Simulation summary

- Y4BiTe3 (yttrium bismuth telluride) (I4/mmm), (100) slab, slab thickness = 6.1 Å: HSE12s calculated energy gap 0.00 eV
- W4Mn3Cr5Ge2Si2 (Fmm2): DFT-LDA calculated energy gap 0.00 eV
- Ag-Cu compound Ag2Cu7 (P-31m), (11-20) slab, slab thickness = 6.8 Å: HSE06 hybrid DFT calculated energy gap 0.00 eV
- α-PbCl2-type MnF2: HSEsol (remark: not the ground state) calculated energy gap 4.34 eV [experiment: MnF2 (rutile, P42/mnm): band gap = 9.0 eV]
- TiTa2NbC4 (titanium tantalum niobium carbide) (P4/mmm), (110) slab, slab thickness = 4.4 Å: DFT (PBEsol) calculated energy gap 0.00 eV
- OsO2Cl2 (I4/mmm): r2SCAN+D3(BJ) calculated energy gap 0.00 eV
- WTi2O6 (tungsten titanium oxide), film, in (10-10) orientation,, ca. 13 Å thick, in the ordered crystal's own setting, outermost Ti sites occupied by Mo: DFT (PBEsol) calculated energy gap 0.00 eV
- CaPtGe (P21/c), (001) surface, 10.5 Å film: HISS calculated energy gap 0.00 eV
- Na5HCl4 (I4/mmm): HSE06 hybrid DFT calculated energy gap 4.69 eV
- In3BiTe (indium bismuth telluride) (P21/m): HSE06 hybrid DFT calculated energy gap 0.00 eV
- BaCaCdAs2 (barium calcium cadmium arsenide) (Cmc21), (110) slab, slab thickness = 8.6 Å: BLYP calculated energy gap 0.81 eV
- Ba-Sr-Ag-Bi compound BaSrAgBi (F-43m), (110) slab, slab thickness = 5.7 Å: HSEsol calculated energy gap 0.39 eV